First-principles data

r2SCAN gives a suspended (0001)-oriented film, 0.43 nm in thickness, of TaN in P-6m2 (thickness 3 atomic layers, two Ta-terminated surfaces, T = 300 K, I ∥ [11-20], resolved by atomic-sphere weights) (remark: magnetic here, unlike the bulk, perhaps spuriously; functionals differ widely on its moments) a proportion of the total ballistic conductance G_bal in atomic plane 1 from the top (a plane of tantalum) of 48.6 % and a proportion of the total ballistic conductance G_bal in atomic plane 2 from the top (a plane of nitrogen) of 2.8 %.

r2SCAN+rVV10 with HSE06 band edges + a polaron self-interaction correction predicts that a zirconium substitutional on indium in zinc-blende InP in F-43m (best-case growth conditions for incorporation, μ_Zr = -2.97 eV and μ_In = -0.51 eV with the elemental standard states as zero) (remark: not checked against measurements) has a formation energy E_f of the defect with charge 0 for a Fermi level at the top of the valence band of 2.44 eV.

transition-state theory on HSE06-D3(BJ)//r2SCAN+rVV10 predicts that RuO4 adsorbed on a full inhibitor layer of methanesulfonic acid (bound by MeSO3H + NH2* → CH3SO3* + NH3; 3.4 per nm²) on a-Si3N4 with 4.3 NH2/nm² and 4.3 NH/nm² (in-plane cell area 1.16 nm², pressure of the gas 10 Pa) (remark: not checked against measurements; one patch of a glass that a learned potential made; the slab has a lower form; with estimated vibrations) has a log10 of the fractional coverage of physisorbed or chemisorbed intact molecules in equilibrium with the gas at 250 °C, not counting reactions of -6.4.

r2SCAN ΔSCF on r2SCAN+rVV10 geometries gives a surface Ga atom (bonded to 3 O; 0.4 Å below the surface's top heavy atom; one of 4 alike) of bare (010)-oriented β-Ga2O3 surface (remark: its lab check passed, but had no case like this; the surface is metastable, as it has a lower form; its calibration, in a metal, may not carry over) a Ga 2p3/2 BE (vs. E_vac, one-point calibration to experiment) of 1123.61 eV.

r2SCAN+rVV10 gives antipolar orthorhombic (Pbca) Hf0.5Zr0.5O2 with Al on 6.25% of the cation sites, Ga on 6.25% of the cation sites and compensating vacancies on 3.12% of the O sites (stress-free, one quasi-random Hf14Zr14Al2Ga2O62 cell) (remark: not checked against measurements) a pseudocubic lattice parameter, shortest axis of 5.012 angstrom, an intermediate pseudocubic lattice constant of 5.042 angstrom and a max(a_pc, b_pc, c_pc) of 5.172 angstrom.

ωB97M-V//r2SCAN+rVV10 gives the reaction Zr* + 4 F* + C2H6(g) → Zr vacancy + ZrF3(C2H5)(g) + HF(g) at a top Zr atom (originally bonded to already come out onto the surface, 6.4 Å from its site, and has 6 F) on fluorinated monoclinic ZrO2(-111), with 18.0 F per nm² (in a rebuilt form of the surface, 1.33 nm² cell) (remark: r2SCAN+rVV10 missed its lab check on which materials etch; the surface has many rebuilt forms, and lower ones may exist; the surface is metastable, as it has a lower form) an overall reaction energy, normalized per atom removed of 4.95 eV.

RPBE//rev-vdW-DF2 predicts that NH adspecies on the Al termination of Al3Ta(110) (remark: the same calculation in rev-vdW-DF2 missed its lab check) has a formation energy referenced to gas-phase NH3 and H2 of -0.43 eV.

HISS predicts that self-trapped holes (a peroxide at charge +2) in amorphous Ga-Zn oxide (Ga:Zn = 1:1) (on atoms within a few Å of an O site at the top of the valence band, originally bonded to Zn at 1.90 Å, Zn at 1.91 Å, Zn at 1.93 Å) (remark: a learned potential made the glass; not checked against measurements, and a related check on crystals missed; a single hole may be bound too weakly; one site in one model) has a U_eff of -0.62 eV.

scalar-relativistic MP2 gives the sulfur–rhodium neutral-atom pair in isolation (lowest state identified, atoms colliding head-on, vs. initial relative kinetic energy) (remark: not checked against measurements) a closest-approach distance at 1 eV of 1.566 angstrom, a closest-approach distance at 3 eV of 1.515 angstrom, a closest-approach distance at 10 eV of 1.396 angstrom, a closest-approach distance at 30 eV of 1.224 angstrom, a closest-approach distance at 100 eV of 0.998 angstrom and a closest-approach distance at 300 eV of 0.786 angstrom.

harmonic transition-state theory on rev-vdW-DF2 gives the surface reaction BOC(CH3)(CHC(CH3)(O))(ads) → acac(ads) + B(ads) on Ir(211) (acac: acetylacetonate) (remark: this method missed its lab check on barriers) a lg(k_fwd/s⁻¹) at 200 °C of 1.3, a lg(k_fwd/s⁻¹) at 300 °C of 3.4, a lg(k_fwd/s⁻¹) at 400 °C of 4.9 and a log10 of the reverse rate coefficient in s⁻¹ per surface site at 300 °C, for unit coverages of the reacting species of 4.5.

ωB97X-D3(BJ) predicts that gaseous RhI(CO)3⁻ (doublet, anion of: tricarbonyliodorhodium) has a lowest Hirshfeld spin population among the carbonyl ligands of 0.13 and a maximum Hirshfeld spin on an individual carbonyl ligand of 0.19.

r2SCAN gives polar orthorhombic HfO2 (space group Pca2_1) with 3.12% of the cations replaced by La and 3.12% by Ta (σ = 0, single SQS configuration, Hf30LaTaO64) (remark: not checked against measurements) an a-axis lattice parameter of 5.263 angstrom, a unit-cell edge b of 5.049 angstrom and a lattice constant c of 5.078 angstrom.

rev-vdW-DF2 gives CH3* → CH2* + H* on the Al-terminated Al3Ti(110) surface (remark: not checked against measurements) a reaction energy at infinite separation of the adsorbed species of 0.15 eV.

HSE06-D3(BJ)//r2SCAN+rVV10 gives the reaction [CH3S]* + MoO2Cl2 → Cl* + [CH3S]MoO2Cl at a full inhibitor layer of methanethiol (bound by MeSH + OH* → CH3S* + H2O; 4.5 per nm²) on amorphous Al2O3 surface bearing 7.2 OH groups per nm² (A = 1.11 nm² per cell) (remark: not checked against measurements; one patch of a glass that a learned potential made; the slab has a lower form) a ΔE, separated reactants → adsorbed products of -1.13 eV and an overall reaction energy, separated reactants to separated products of -0.27 eV.

r2SCAN gives an O atom (bonded to 1 Ga and 2 Zn; 3.04 Å from the defect) at interstitial H (charge -1; as H on metal; nearest metals Zn at 1.6 Å, Zn at 1.7 Å, Ga at 3.0 Å, In at 3.1 Å and Zn at 3.1 Å) in amorphous InGaZnO4 of low density (5.24 g/cm³) (remark: not checked against measurements; a learned potential made the glass; usually not the lowest form at this charge; includes a lasting rearrangement of the glass; without the cell's charged background, about 0.2 eV higher per unit of positive charge; with the core hole its sign may differ) an O 1s binding energy shift in the initial-state approximation, relative to the O mean in the pristine film of -0.40 eV and an O 1s binding energy shift without final-state effects, relative to the same atom in the absence of the defect of -0.04 eV.

r2SCAN+rVV10 gives a C atom (bonded to 2 H and C, and to 2 Ru of the surface; one of 2 alike) of intact adsorbed (2,4-dimethylpentadienyl)(ethylcyclopentadienyl)ruthenium on bare RuAl(110) (coverage 1.00 per nm²) (remark: partly dissociated, with a bond stretched by over 18%) a smallest bond length d(C–H) of 1.10 angstrom, a maximum C–H bond length of 1.18 angstrom, a bond length d(C-C) of 1.50 angstrom, a minimum C–Ru bond distance to the substrate of 2.17 angstrom, a longest C–Ru bond length to the surface of 2.39 angstrom and a Δz above the uppermost heavy atom of the adsorbate-free surface of 1.9 angstrom.

PBE0-D3(BJ)/SMD//B3LYP-D4 predicts that the aqueous cleavage of the Nb-N bond of NbO(OH)2-NHNbO(OH)2 (a cluster model of the oxidised surface of a nitride of Nb) by HF (3 further explicit waters, etchant at 1 mol/L, a path on which the metal first binds the new group) (remark: this method missed its lab check; the metal has fewer neighbors than in many solids, so may react far more easily than its film; the metal may hold too few waters; ωB97M-V's barriers on metals are below measured ones; forms with a further bridge, which can be much lower, were left out) has an activation free energy at 25 °C (largest rise from the reactants or any earlier minimum) of 34.3 kJ/mol and a log₁₀(k_TST/s⁻¹) per bond (25 °C, [etchant] = 1 M) of 6.8.

PBEsol ΔSCF on HSE06 geometries gives a Si atom (bonded to 1 O at 1.65 Å and 3 N at 1.75 to 1.80 Å; 3.9 Å into the amorphous Si2N2O from the interface) in a stack of Si2N2O on Si(001) (remark: atoms' shifts narrowly missed their lab check; one small model of the interface; the frozen core made Si's shifts 12% too large in test molecules; includes this model's interface dipole) a Si 2p binding energy shift relative to the average inside the Si layer of 3.24 eV, an initial-state (IS) term of the Si 2p core-level shift (CLS) with the mean line inside the Si taken as zero of 1.72 eV and a Si 2p binding-energy shift due to final-state effects (reference: average line inside the silicon) of 1.52 eV.

rev-vdW-DF2 predicts that the decomposition of chemisorbed or physisorbed PF2 to surface-bound PF and F on Ni/Si-terminated NiSi(111) (remark: the surface itself rearranges) has a length of the breaking F-P bond in the transition state of 1.84 angstrom, a TS imaginary mode frequency with a frozen slab (absolute value) of 206 cm^-1, a Bader charge on the adsorbate in the transition state (net) of -0.78 e and a zero-point vibrational energy correction to the forward reaction barrier of -0.03 eV.

r2SCAN+rVV10 predicts that a vacuum-separated HfO2 (100) slab containing 6 cation planes and constructed from the antipolar orthorhombic structure (space group Pbca) (top and bottom surfaces each with 2 NH3 added per 26 Å², Miller indices of the 10.0 × 5.2 × 5.0 Å cell) (remark: not checked against measurements) has an average metal–NH2 bond length of surface μ_1-NH2 of 2.15 angstrom, a mean net Bader charge of NH2 attached to 1 cation at the surface of -0.62 e, an average metal–NH3 bond length of surface μ_1-NH3 of 2.32 angstrom, a mean net Bader charge of NH3 attached to 1 cation at the surface of 0.05 e, a mean d(M–O_2c) at the surface of 2.03 angstrom and an average Bader charge of 2-fold coordinated surface O of -1.28 e.

r2SCAN + Boltzmann transport with a constant mean free path gives Ti6Si2B in P-62m (geometry optimized at the r²SCAN level) (remark: this method missed its lab check; so anisotropic that a polycrystal's value can lie far from the mean) a single-band carrier concentration at 295 K from the absolute value of the mean R_H of 1.39 ×10²² cm⁻³.

r2SCAN+rVV10 predicts that rock-salt AlN co-doped with 33.3 at.% Ca and 16.7 at.% Ta (cation basis) (σ = 0, single SQS configuration, Al24Ca16Ta8N48) has an effective coordination number of Al of 4.5, a mean Al bond length of 1.998 angstrom, an effective coordination number of Ta of 5.0, a mean Ta bond length of 2.062 angstrom, an effective coordination number of Ca of 5.5 and a mean Ca bond length of 2.384 angstrom.

transition-state theory with Eckart tunneling on PW6B95-D3(BJ)//ωB97X-D3(BJ) gives the gas-phase oxidative addition Ir(acac)(cod) + H2O → IrH(acac)(cod)(OH) (acac: acetylacetonate, cod: 1,5-cyclooctadiene) (remark: the same calculation in ωB97M-V missed its lab check on rates; may be far slower at low pressure) a log₁₀[k_∞(100 °C)/(cm³ molec⁻¹ s⁻¹)] of -34.1, a log₁₀[k_∞(200 °C)/(cm³ molec⁻¹ s⁻¹)] of -29.8, a log₁₀[k_∞(300 °C)/(cm³ molec⁻¹ s⁻¹)] of -27.0 and a log₁₀[k_∞(400 °C)/(cm³ molec⁻¹ s⁻¹)] of -24.9.

ωB97M-V//ωB97X-D3(BJ) gives gaseous OsMe3 (name: trimethylosmium) (remark: not checked against measurements) a VIE of 7.25 eV, an ionization energy (adiabatic) of 7.15 eV, a vertical first electron affinity of 0.63 eV, an AEA of 0.72 eV and an E(neutral) − E(anion) at the anion's equilibrium geometry of 0.69 eV.

LAK on r2SCAN geometries predicts that an In atom (with a share of the trapped electrons; neighbours O at 2.06, 2.17, 2.30 and 2.39 Å; nearest metal In at 2.92 Å; 1.68 Å from the defect) at an O vacancy (charge 0; the missing O was bonded to 3 In and 1 Zn; nearest metals In at 1.7 Å, In at 1.8 Å, In at 2.7 Å, Zn at 2.7 Å and In at 3.6 Å) in a-InGaZnO (In:Ga:Zn = 5:1:3) (remark: such values missed their lab check, which had only other elements; a learned potential made the glass; the sign means little, as η is near 1) has a QCC C_Q for In-115 of 250 MHz and a quadrupolar asymmetry of 0.87.

DD-r2SCAN + one-dimensional multiphonon theory with HSE06 coupling gives platinum on a lattice site in Ge-I (net spin moment: 1 μB for charge +1, 0 μB for charge 0) (remark: the spin is unsure; such values missed their lab check badly, and real capture can be far faster) a σ_p (direct multiphonon, 300 K, q = 0) of 9.7e-14 cm².

r2SCAN+rVV10 predicts that wurtzite GaN with Gd on 16.7% of the cation sites ((0001) film at +3% biaxial strain, one quasi-random Ga40Gd8N48 cell) (remark: this method missed its lab check) has an in-plane optical dielectric constant (perpendicular to c) of 6.12 and an ion-clamped dielectric constant parallel to c of 6.05.

binary-encounter-Bethe (BEB) theory on Hartree-Fock orbitals with an ωB97M-V threshold gives gaseous Ga(NEtMe)3 (name: tris(ethylmethylamido)gallium) (remark: not checked against measurements) a peak total electron-impact ionisation cross-section of 33.4 Å² and a position of the maximum in the electron ionisation cross-section of 77 eV.

r2SCAN+rVV10 gives Ba in place of Hf at the 180° domain wall on (010) in polar orthorhombic (Pca21) Hf0.5Zr0.5O2 (with the tetragonal pattern reversed and the polar layers in register, which is locally Pbca, cations ordered in planes that alternate along c, charge -2, defect at (0, 0, 0) of the non-polar parent's cell, one defect per 53 Å² of wall) a shortest Ba bond length at the most stable site at the domain wall of 2.36 angstrom, a net Bader charge of Ba at its preferred position at the wall of 1.53 e, a minimum Ba bond length in the lower-energy domain of 2.34 angstrom and a q_Bader(Ba) in the preferred domain of 1.53 e.

scalar-relativistic MP2 predicts that the lithium–barium neutral-atom pair in isolation (spin-polarized (unrestricted), lowest state found) (remark: unlike r2SCAN's) has a net number of unpaired spins at a separation of 0.1 Å of 5, a net number of unpaired spins at a separation of 0.4 Å of 1 and a net number of unpaired spins at a separation of 2.4 Å of 1.

PBE0-D3(BJ)//ωB97X-D3(BJ) gives the gas-phase electron–MoO2Cl2 collision process yielding the MoO2Cl⁺ fragment ion, a neutral Cl atom and 2 free electrons (remark: not checked against measurements) a thermodynamic energy threshold E_thr at 0 K of 13.56 eV.

r2SCAN ΔSCF gives an In atom (with a share of the trapped electrons; neighbours O at 2.09, 2.25 and 2.32 Å; H at 2.21 Å; nearest metal In at 2.88 Å; 1.92 Å from the defect) at an O vacancy holding one H (charge -1; as H on metal; the missing O was bonded to 3 In; nearest metals In at 1.9 Å, In at 2.2 Å, In at 2.4 Å, In at 2.5 Å and Ga at 3.6 Å) in a-InGaZnO (In:Ga:Zn = 5:1:6) (remark: not checked against measurements; a learned potential made the glass; it may ionize in a larger cell; metals trap two of the electrons, and in HSE06 such forms are almost never as stable as charge +1; includes a lasting rearrangement of the glass; without the cell's charged background, about 0.2 eV higher per unit of positive charge) an In 3d BE shift vs. mean In BE of the defect-free film of -0.13 eV.